{"formula": "corundum-type Ga2O3", "case": "P_O defect, in the q = -1 charge state", "xc": "r2SCAN", "P-Ga bond length (2 nearest Ga atoms) [angstrom]": 2.15, "P–Ga stretching force constant for the 2 nearest Ga neighbors [eV/Å²]": 15.7, "phosphorus–gallium separation for the 3rd to 4th closest neighbouring gallium atoms [angstrom]": 2.21, "P–Ga stretching force constant for the 3rd to 4th nearest Ga atoms [eV/Å²]": 12.4}